Computed values

Crystal & Space group & System & Method & Result \\
\hline
V3ZnB8 & P6/mmm & - & DFT (r2SCAN) & net spin moment 0.00 μ_B/atom \\
CdZn2I6 & Pc & (120) surface & r²SCAN+rVV10 & specific surface energy 0.19 J/m² \\